* Hf3RuGa2 in P4/mmm: HSE06 density of states N(E) averaged over approximately E_F ± 0.2 eV 0.522 states/eV per atom
* NiAs-type SnCu in P63/mmc, +1.5% shear strain between [0001] and [11-20]: PBEsol density of states N(E) averaged over approximately E_F ± 0.2 eV 0.329 states/eV per atom, average electron speed at the Fermi level 11.51 10⁵ m/s, strain energy per atom 0.672 meV per atom, shearing stress (τ) 0.810 GPa
* Ca-Pd-Cu compound Ca₂Pd₃Cu in R3̄m, #166, fixed Ca₂Pd₃Ag cell: PBEsol density of states N(E) averaged over approximately E_F ± 0.2 eV 0.446 states/eV per atom, isotropically averaged Drude plasma energy 4.239 eV, basal-plane Drude plasma energy ħω_p 4.087 eV, unscreened plasma frequency along c 4.528 eV, mean ρ_0 × λ over crystal directions 15.59 10⁻¹⁶ Ω m², in-plane ρ_0 × λ (⊥ c) 16.31 10⁻¹⁶ Ω m²
* Ni2CoGa in F-43m: OFR2 density of states N(E) averaged over approximately E_F ± 0.2 eV 1.253 states/eV per atom, average electron speed at the Fermi level 2.334 10⁵ m/s, electron spin polarization in an energy window around E_F -65.25 %, maximum atom-resolved spin moment 1.403 μB
* titanium nickel silicide Ti₂NiSi₂ in P4/mbm, #127: r2SCAN density of states N(E) averaged over approximately E_F ± 0.2 eV 0.529 states/eV per atom
* tantalum trialuminide in P4/mmm, #123: r2SCAN+SOC (remark: doubtful) density of states N(E) averaged over approximately E_F ± 0.2 eV 0.368 states/eV per atom
* Au-Sn compound AuSn in R3̄m, #166: LDA density of states N(E) averaged over approximately E_F ± 0.2 eV 0.434 states/eV per atom, average electron speed at the Fermi level 13.23 10⁵ m/s
* La-Zn-Sn compound La₃Zn₂Sn in P4/mmm, #123: PBEsol density of states N(E) averaged over approximately E_F ± 0.2 eV 0.926 states/eV per atom, Hill shear modulus 22.44 GPa, Hill-averaged Young's modulus 59.09 GPa, C11 65.88 GPa, C12 44.74 GPa, C13 46.66 GPa
* HgSn₂Se₂Te in P3m1, #156: LDA density of states N(E) averaged over approximately E_F ± 0.2 eV 0.353 states/eV per atom
* Ni-Ga-Al compound Ni₂Ga₂Al in P3̄m1, #164, biaxially strained by +1% in the (0001) plane, cell otherwise fixed: optB86b-vdW density of states N(E) averaged over approximately E_F ± 0.2 eV 0.281 states/eV per atom, strain energy per atom 2.422 meV per atom, direction-averaged in-plane stress σ_ip (positive for tension) 3.052 GPa
* Sr-Cu compound SrCu in R3̄m, #166: r2SCAN density of states N(E) averaged over approximately E_F ± 0.2 eV 0.544 states/eV per atom, isotropically averaged Drude plasma energy 3.963 eV, basal-plane Drude plasma energy ħω_p 3.940 eV, unscreened plasma frequency along c 4.008 eV, mean ρ_0 × λ over crystal directions 19.90 10⁻¹⁶ Ω m², in-plane ρ_0 × λ (⊥ c) 20.24 10⁻¹⁶ Ω m²
* Al-Y compound Al₂Y in I4/mmm, #139, fixed Mg₂Y cell: revTPSS density of states N(E) averaged over approximately E_F ± 0.2 eV 0.916 states/eV per atom, average electron speed at the Fermi level 5.094 10⁵ m/s
* zinc tin telluride Zn₄SnTe₅ in I4/mmm, #139: PBEsol density of states N(E) averaged over approximately E_F ± 0.2 eV 0.321 states/eV per atom
* TiPtS₂Se₂ in P3̄m1, #164: rVV10 density of states N(E) averaged over approximately E_F ± 0.2 eV 0.209 states/eV per atom, Hill shear modulus 28.32 GPa, Hill-averaged Young's modulus 70.17 GPa, C11 141.9 GPa, C12 40.44 GPa, C13 22.59 GPa
* Mn-Au-Ga compound MnAu₂Ga in Fm3̄m, #225: r2SCAN density of states N(E) averaged over approximately E_F ± 0.2 eV 0.364 states/eV per atom, average electron speed at the Fermi level 9.215 10⁵ m/s, electron spin polarization in an energy window around E_F -24.15 %, maximum atom-resolved spin moment 4.267 μB
* 3R-tantalum(IV) sulfide, under uniaxial strain of -3% in the [0001] direction, other dimensions fixed: rVV10 density of states N(E) averaged over approximately E_F ± 0.2 eV 0.825 states/eV per atom, average electron speed at the Fermi level 2.507 10⁵ m/s, strain energy per atom 3.618 meV per atom, longitudinal stress in uniaxial tension (+) or compression (−) -2.092 GPa